Simulation summary

[the single-layer tool (HSE06, on r2SCAN+D4's structure)] stibioclaudetite (SbAsO3): band gap Eg of an isolated single layer at the HSE06 level = 5.22 eV
[hybrid DFT (HSE06)] ZrSe3 in P21/m: band gap Eg of an isolated single layer at the HSE06 level = 0.91 eV
[the single-layer tool (HSE06, on r2SCAN+D4's structure)] Si4TeS3 in P-1: band gap Eg of an isolated single layer at the HSE06 level = 2.10 eV
[hybrid DFT (HSE06)] indium sulfide InS in P63/mmc, No. 194: band gap Eg of an isolated single layer at the HSE06 level = 2.73 eV
[the single-layer tool (HSE06, on r2SCAN+D4's structure)] WO2Cl2 in Pmc21, No. 26: band gap Eg of an isolated single layer at the HSE06 level = 3.32 eV
[the single-layer tool (HSE06, on r2SCAN+D3's structure)] Bi2Te2S in R-3m, No. 166: band gap Eg of an isolated single layer at the HSE06 level = 1.43 eV
[the single-layer tool (HSE06, on r2SCAN+D4's structure)] SiTe in Pnma, No. 62: band gap Eg of an isolated single layer at the HSE06 level = 0.64 eV
[the single-layer tool (HSE06, on r2SCAN+rVV10's structure)] PbFCl-type BiOBr: band gap Eg of an isolated single layer at the HSE06 level = 3.38 eV